Calculated properties

[rev-vdW-DF2] rhombohedral Cl₇Ga₄ (R3̄m, No. 166): harmonic mean of the directional hole effective masses = 2.559 mₑ